Calculations on the (100) surface of Pb4SnSe5 (I4/mmm) (4.3 Å film) with LDA yield an electron affinity of 3.62 eV.